Computed values

| formula | symmetry | method | result |
|---|---|---|---|
| Cs2BeTiTe4 | Fddd | r2SCAN+rVV10 | tellurium 5p occupation number per atom 4.6; band center ε_5p − E$_{VBM}$ of occupied Te states -1.79 eV |
| Al1 Fe4 Ir2 Si1 | No. 115 | r2SCAN | average interband dielectric loss factor ε″ over the 800–2500 nm band 20 |